Computed values

| Compound | Symmetry | System | Method | Result |
|---|---|---|---|---|
| V3Se | I-42m, No. 121 | +1.5% uniaxial strain along [001] | HSE06 hybrid DFT | calculated band gap 0.00 eV |
| ordered Ba0.25Sr0.75O2 | Pmm2, No. 25 | +3.38% shear strain between [001] and [100] | DFT (PBEsol) | median energy of the optical transitions 9.349 eV; energy relative to the unstrained cell 2.263 meV/atom; shear stress 1.192 GPa |
| C12F8AuN5O3 | C2, No. 5 | - | rVV10 | volume 13.2 Å³ per atom |
| ZrCu2Pb | P63/mmc, No. 194 | - | OFR2 | density of states within about 0.2 eV of the Fermi level 0.262 states/eV per atom |